| Formula | Space group | System | Theory | Remark | Result |
|---|---|---|---|---|---|
| amorphous In-Ga-Zn-O (In:Ga:Zn = 1:1:4) | - | O atom (bonded to 2 Ga and 1 Zn; 2.51 Å from the defect) at an O vacancy (charge +2; the missing O was bonded to 1 Ga and 3 Zn; nearest metals Zn at 1.8 Å, Zn at 2.3 Å, Zn at 2.3 Å, Ga at 2.3 Å and Ga at 3.2 Å) | LAK on r2SCAN geometries | such values missed their lab check; a learned potential made the glass; includes a lasting rearrangement of the glass | ¹⁷O quadrupolar coupling constant C_Q 5.38 MHz |
| gas-phase dissociation Al(EtCp)Me⁻ (rearranged) → AlMe + EtCp⁻ | - | - | ωB97M-V//ωB97X-D3(BJ) | not checked against measurements | ΔE of dissociation at 0 K 1.30 eV |
| amorphous InGaZnO4 | - | O atom (bonded to 2 In, 1 Ga and 1 Zn; 3.23 Å from the defect) at an O vacancy holding two H (charge 0; as two H on metals; the missing O was bonded to 1 Ga and 2 Zn; nearest metals Zn at 1.5 Å, Zn at 2.7 Å, Zn at 2.8 Å, Zn at 3.5 Å and Ga at 3.5 Å) | LAK on r2SCAN geometries | such values missed their lab check; a learned potential made the glass; the structure isn't a minimum in HSE06; includes a lasting rearrangement of the glass | ¹⁷O quadrupolar coupling constant C_Q -1.55 MHz |
| the gas-phase reaction Si(CH3)3(N(CH3)2) → Si(CH2)(CH3)(N(CH3)2) + CH4 | - | - | RPBE//PBE0-D3(BJ) | the same calculation in ωB97M-V missed its lab check on main-group barriers | single-step activation enthalpy at 298 K 315.9 kJ mol⁻¹ |
| 5-layer stack of WS2 in AbA BcB CbC BaB AbA stacking | - | anion positions in capital letters, lowest atomic plane first | HSE06 on r2SCAN+rVV10 geometries | not checked against measurements | site-averaged electrostatic potential difference φ_2 − φ_1 (layers indexed bottom to top) -42.1 mV; site-averaged electrostatic potential difference φ_3 − φ_2 (layers indexed bottom to top) -0.2 mV; site-averaged electrostatic potential difference φ_4 − φ_3 (layers indexed bottom to top) -49.5 mV; site-averaged electrostatic potential difference φ_5 − φ_4 (layers indexed bottom to top) -6.8 mV |
| gas-phase dissociative ionization e⁻ + SnCl4(NCMe) → SnCl4⁺ + MeCN + 2 e⁻ | - | NCMe: acetonitrile | B2GP-PLYP-D3(BJ)//ωB97X-D3(BJ) | not checked against measurements | thermochemical threshold at 0 K 11.56 eV |
| alpha-quartz SiO2 | P3221 | B on Si's site next to N on O's site, charge -1, spin 1/2, about C1 symmetry, nucleus: Si with 3 O at 1.63 Å and 1 N at 1.69 Å, 1.69 Å from the atom with the most spin | r2SCAN on HSE06 geometries | the isotropic part lacks core polarization | ²⁹Si Fermi contact term 47.3 MHz; ²⁹Si anisotropic HFCC A_aniso (A∥ = A_iso + 2A_aniso) -2.11 MHz |
| wurtzite AlN doped with 16.7% Nd on the cation sites | - | fully relaxed, single Al40Nd8N48 SQS, single domain | DFT (PBEsol) | not checked against measurements | piezoelectric stress constant e33 1.47 C m⁻²; piezoelectric stress constant e31 -0.67 C m⁻²; piezoelectric stress constant e15 -0.50 C m⁻²; e31,f -1.23 C m⁻² |
| InAl7N8 | Cm, #8 | substitutional Fe impurity at the In site (FeIn), chemically ordered alloy | HSE06 hybrid DFT | - | minimum Fe–N interatomic distance in charge state +1 1.88 angstrom; iron displacement from the lattice site in the +1 charge state 0.02 angstrom; minimum Fe–N interatomic distance in charge state 0 1.94 angstrom; iron displacement from the lattice site in the 0 charge state 0.02 angstrom; minimum Fe–N interatomic distance in charge state -1 2.02 angstrom; iron displacement from the lattice site in the -1 charge state 0.02 angstrom |
| MoOCl* → MoO* + Cl* on Mo(110) | - | - | rev-vdW-DF2 | this method puts whole depositions too far uphill | reaction energy E_rxn, non-interacting separate adsorbates 0.16 eV |
| the gas-phase abstraction WH2Cp2 + Cl → WHCp2 + HCl | - | - | ωB97X-D3(BJ) | - | entropy of reaction at 298 K and 1 bar 32.0 J/(mol K); zero-point vibrational energy contribution to the heat of reaction -8.1 kJ mol⁻¹ |
| gallium arsenide | F-43m, #216 | Be substituting for Ga at the Ga core of a 30° Shockley partial, Burgers vector 1/6⟨112⟩, line along ⟨110⟩, glide plane (111), core structure: glide set, with its core atoms paired along the line, one defect per 16.0 Å of line | dielectric-dependent r2SCAN hybrid on r2SCAN geometries | the same calculation in r2SCAN missed its lab check in Si; includes the potential of a charged line, which depends on the cell | binding energy to the dislocation (positive = attractive) for a mid-gap Fermi level, charge state +1 at the core and -1 in the bulk 0.18 eV |
| fcc Cu symmetric tilt Σ5 (210)/[001] GB with Pd solute | - | one solute per 0.86 nm² of boundary area | DFT (PBEsol) | only its sign in r2SCAN was checked against measurements | change in Griffith work of interfacial separation per solute atom (Rice-Wang, negative if embrittling), solute at the energetically preferred site on either fracture surface 0.26 eV |
| thermal Ni2Si ALD with NiCl2 as the precursor followed by SiCl4 and then H2 as co-reactants on the Ni-terminated (100) face of δ-Ni2Si (b axis shortest, c axis longest) | - | doses: 10 Pa for 2 s then 100 Pa for 10 s then 100 Pa for 10 s, with 5 s purges | a mean-field microkinetic model on r2SCAN+rVV10//rev-vdW-DF2 (worse than guessing on published processes) | this model missed its lab check; growth from the precursor alone may be false; a dose's limit may be the assumed depth at some temperatures | lowest deposition temperature within the ALD window, scanned from 50 to 400 °C 125 °C; upper bound of the ALD temperature window, 50–400 °C scan 250 °C |
| amorphous In-Zn oxide (In:Zn = 1:3) | - | O atom (neighbours Zn at 1.84 Å (which has 3 O), Zn at 2.01 Å (4 O), Zn at 2.08 Å (4 O), Zn at 2.35 Å (5 O); 3.54 Å from the defect) at an O vacancy (charge +2; the missing O was bonded to 1 In and 3 Zn; nearest metals In at 2.1 Å, Zn at 2.3 Å, Zn at 2.7 Å, Zn at 3.1 Å and Zn at 3.2 Å), 1 eV broadening, energy scale calibrated to ZnO's measured peak | r2SCAN with a full core hole | such values missed their lab check; a learned potential made the glass | O K-edge absorption onset at a cross section of 0.25 Mb 531.17 eV; spectral centroid Ec of the oxygen K-edge absorption in the range 528 to 548 eV 538.41 eV; energy position of peak 1 of 4 in the O K-edge X-ray absorption near-edge structure 533.9 eV; O K-edge absorption peak energy (2nd of 4 peaks) 537.7 eV; O K-edge XAS peak energy E_peak (3rd of 4) 541.4 eV; O K-edge XANES peak energy (peak 4 of 4) 545.2 eV |
| single W adatom on Si(100)-(2×1), with one OH and one H on each dimer, and every OH on the same side of the row | - | any adsorbate–surface reaction included | DFT (PBEsol) | the same calculation in r2SCAN+rVV10 missed its lab check; an atom lies within the surface; it reacts with the surface, and a lower structure may well be missing | single-atom adsorption strength relative to the gas-phase atom (higher = more strongly bound) 5.71 eV |
| Zn(C2H5) adsorbed on Ni(111) | - | - | r2SCAN+rVV10//rev-vdW-DF2 | the same calculation in rev-vdW-DF2 missed its lab check | formation energy E_f with respect to solid zinc and gaseous CH4 and H2 0.89 eV |
| a-Si2N2O | - | reaction Si-O + H2O → Si-OH + H-O of one molecule with one Si-O bond, at one 1.67 Å bond picked for a low product, with the attacked Si bonded to 2 O and 2 N, and the leaving O to 2 Si at an angle of 89° to the bond, with the molecule beside it, before it reacts | r2SCAN+rVV10 | a learned potential made the glass | net charge on the attacked Si by Bader partitioning 3.18 e; Bader charge on the leaving O atom -1.63 e; Bader charge q of the O from the incoming molecule -1.38 e; transferred-H Bader charge 0.66 e |
| gaseous RuO2Br2 | - | name: dibromodioxoruthenium | binary-encounter-Bethe (BEB) theory on Hartree-Fock orbitals with an ωB97M-V threshold | not checked against measurements; its ionization threshold is unsure; Hartree-Fock's electronic state may differ from DFT's | σ_max (total electron-impact ionization) 13.3 Å²; electron impact energy at maximum σ_ion 78 eV |
| H interstitial in amorphous In-Zn-O (In:Zn = 1:1) | - | mean over 8 sites with 1 In + 1 Zn around the site, Fermi level at the conduction band minimum, against ½H2 | HSE06 hybrid DFT | a learned potential made the glass; not checked against measurements; some of its traps are shallow in r2SCAN, and may ionise in a larger cell | q = -1 formation energy (hydride-only data for q = -1) 1.30 eV |
| N diffusion into the Rh(110) surface | - | starting at the energetically preferred surface site and ending at the preferred site in the first 2.15 Å below the surface, 1.6 N atoms/nm² | RPBE on rescaled rev-vdW-DF2 geometries | - | zero-point-exclusive overall barrier height 1.02 eV |
| Al(ads) on Al3Sc(111), mixed Al–Sc termination | - | A = 1.16 nm² | optB88-vdW//rev-vdW-DF2 | not checked against measurements | average formation energy per adsorbate at a coverage of 0.9 nm⁻², relative to bulk Al -0.02 eV; average formation energy per adsorbate at a coverage of 13.8 nm⁻², relative to bulk Al -0.09 eV; average formation energy per adsorbate at a coverage of 16.4 nm⁻², relative to bulk Al -0.04 eV |
| In4AsP3 | P-43m, #215 | Ta in an interstitial position (Ta_{i}), chemically ordered alloy | HSE06 hybrid DFT | a lower state may be missing; spin-orbit coupling matters here, and is left out; less sure for a partly filled d or f shell; a charge may not be stable; this method missed its lab check | (4+/3+) charge transition level above the VBM 0.39 eV; (4+/3+) charge transition level below the CBM 0.76 eV; (3+/2+) charge transition level above the VBM 0.57 eV; (3+/2+) charge transition level below the CBM 0.57 eV |
| niobium trialuminide | I4/mmm, #139 | (211) surface, outer planes as cut: Al/Al/Nb/Al at depths of 0.0/0.4/0.8/1.3 Å, axes: 3.8 × 3.8 × 8.6 Å | r2SCAN+rVV10//rev-vdW-DF2 | not checked against measurements | work function Φ 4.6 eV |
| AlF3 surface species on a RuAl(100) slab with aluminum termination | - | - | r2SCAN+rVV10//rev-vdW-DF2 | the same calculation in rev-vdW-DF2 missed its lab check | surface binding energy of the adsorbate, Eb (negative if bound) -3.03 eV; formation energy E_f with respect to solid aluminum and gaseous HF and H2 -6.82 eV |
| gaseous Pd(OH) | - | name: hydroxopalladium | B2GP-PLYP-D3(BJ)//ωB97X-D3(BJ) | not checked against measurements | first vertical ionization energy 9.24 eV; ionization energy (adiabatic) 9.17 eV; vertical first electron affinity 1.51 eV; adiabatic electron affinity 1.54 eV; VDE (anion) 1.59 eV |
| 6.25 cat.% La + 3.12 cat.% Ge co-doped tetragonal ZrO2 (P42/nmc) with compensating O vacancies on 1.56% of O sites | - | zero pressure, one Zr29La2GeO63 SQS | r2SCAN+rVV10 | not checked against measurements | VRH bulk modulus 195 GPa; Hill shear modulus, GH 60 GPa |
| Si solute at the Σ9(114)[1-10] STGB in fcc Ir | - | one solute per 1.25 nm² of boundary area | DFT (PBEsol) | only its sign in r2SCAN was checked against measurements; the parted cell's thin grains changed as it relaxed | Rice-Wang change in cleavage work per impurity atom (negative when embrittling), impurity left in place on cleavage -0.38 eV |
| gas-phase reaction NH2Br → NHBr + H | - | - | ωB97M(2)//PBE0-D3(BJ) | not checked against measurements | bond strength as the dissociation enthalpy at T = 298 K 392.2 kJ mol⁻¹ |
| N-for-O substitution in amorphous In-Ga oxide with 1 In to every 2 Ga | - | mean over sites, Fermi level at the conduction band minimum, against ½N2 and ½O2 | HSE06 hybrid DFT | a learned potential made the glass; not checked against measurements, and a related check on crystals missed; a single hole may be bound too weakly | formation energy in charge state 0 4.72 eV |
| pair of neutral N and Ir atoms in vacuum | - | lowest state found, referenced to the free atoms | scalar-relativistic ωB97M-V | not checked against measurements; lacks spin-orbit coupling, which matters here | pair potential V(r) at r = 1.4 Å -3.375 eV; pair potential V(r) at r = 1.5 Å -4.800 eV |
| surface-hydroxylated bixbyite-structured In2O3(111) bearing 3.4 bridge-bonded OH per nm² | - | C atom (in C9H24HfN3; bonded to 3 H and N; C-N 1.45 Å) of the adsorbed product of the step O-H* + Hf(NEtMe)4 → O-Hf(NEtMe)3* + HNEtMe, surface concentration Γ = 0.56 nm⁻² | PBEsol ΔSCF on r2SCAN+rVV10 geometries | its lab check passed, but had no case like this; the product may have lower forms | C 1s XPS peak position on a binding-energy scale zeroed at the adsorbate-free surface's vacuum level and calibrated with one measured line 289.61 eV |